1. W2N in I41/amd, free-standing 0.78 nm diameter [110] nanowire, 24 atoms per repeat, as W16N8: r2SCAN meta-GGA (remark: partly reconstructed from the ideal cut; magnetic here, unlike the bulk, perhaps spuriously; functionals differ widely on its moments; its moments gain little, and may vanish with more k-points) max. site magnetic moment 0.19 μB, algebraically smallest magnetic moment on any atom (largest moment defined as positive) -0.03 μB, net magnetic moment per 24-atom cell (sum of atomic moments) 0.36 μB